DFT results

Crystal; Symmetry; Functional; Result
YHBrI; R3m; TASK; reciprocal of the direction-averaged inverse hole effective mass 1.081 m_e
LiCaSb; P4/nmm, #129; DFT (PBEsol); "reciprocal of the direction-averaged inverse hole effective mass 0.268 m_e; G_VRH 28.36 GPa; Hill-averaged Young's modulus 68.45 GPa; single-crystal elastic constant C11 87.68 GPa; single-crystal elastic constant C12 14.01 GPa"
Sc2GeSb2Te7; P-3m1; DFT-LDA; volume 29 Å³/atom
Sm2SbO2; I4/mmm; PBEsol+SOC; magnetization M 2.0 μB per atom